Simulation summary

Formula; Case; Method; Remark; Smallest Ti-Cu spacing around the Ti solute [angstrom]; Smallest Ti-Al spacing around the Ti solute [angstrom]; Distance between the titanium solute and its closest titanium neighbor [angstrom]; Ti solute charge from Bader analysis [e]; Magnetic moment of the Ti solute (Hirshfeld) [Bohr magnetons]; Voronoi volume of the Ti solute [Å³]
Ti_Cu at the θ-CuAl2(001)/TiN(001) CSL interface with Al termination of the θ-CuAl2; most favorable segregation site, 1 solute per 0.72 nm², supercell with 1:4 surface cells, rotation angle 0°, in-plane strains in TiN of 0.3% and 0.3%; DFT (r2SCAN); an idealized interface, with no sites tried inside the TiN; 2.47; 2.56; 3.35; 0.61; 0.00; 14.1